Computed values

When the etch step *RuOCl2 + *Cl → RuOCl3(g) (the Ru is an adatom, and takes Cl from the terrace) on Cl-covered Ru(0001) (6.0 Cl atoms per nm² on the terrace) (1.01 nm^2 surface supercell) is calculated with transition-state theory on r2SCAN+rVV10 (remark: not checked against measurements; a structure isn't fully relaxed; the products lie above the transition state), the lg(k/s⁻¹) for passage over the barrier at 25 °C is 8.7, the lg(k/s⁻¹) for passage over the barrier at 250 °C is 10.4 and the lg(k/s⁻¹) for passage over the barrier at 600 °C is 11.3.
We ran transition-state theory on optB88-vdW//r2SCAN+rVV10 on (cyclopentadienyl)tris(dimethylamido)hafnium adsorbed on clean (0001) surface of cobalt (in-plane cell area 0.84 nm², pressure of the gas 10 Pa) (remark: not checked against measurements; crowded by its periodic images) and found that its log10 of the equilibrium site occupancy (fraction of sites) by the intact molecule at 250 °C, neglecting reactions is -3.3.
We ran r2SCAN+rVV10 on wurtzite-structure GaN with 16.7% of its cation sites occupied by Yb (zero external stress, single Ga40Yb8N48 SQS cell, concerted ferroelectric switching via layered hexagonal geometry) (remark: this method missed its lab check; real films switch at far lower fields) and found that its E_c (intrinsic, max. path slope, forward) is 30.7 MV/cm and its intrinsic E_c from the steepest slope of the path (backward) is 30.7 MV/cm.
When H at an interstitial site paired with a missing O atom in hafnon (hafnium silicate) (charge -2, spin 1/2, about C1 symmetry, nucleus: Si with 3 O at 1.70 to 1.72 Å, 2.7 Å from the atom with the most spin) is calculated with PBEsol on HSE06 geometries (remark: the isotropic part lacks core polarization), the isotropic hyperfine interaction with the ²⁹Si nucleus is 21.9 MHz and the A_dip(²⁹Si) (A∥ = A_iso + 2A_dip) is -6.56 MHz.